Calculated properties

With DFT-r2SCAN, we obtain for hexagonal HoIrIn [P-62m] an electronic DOS at the Fermi energy of 0.59 per eV per atom.
Calculations on orthorhombic GdYScSbO₇ [Imma] with DFT-r2SCAN yield a modulus of the antimony nuclear quadrupole coupling e²Qq/h of 154 MHz and a maximum antimony nuclear quadrupole resonance (NQR) frequency of 45.1 MHz.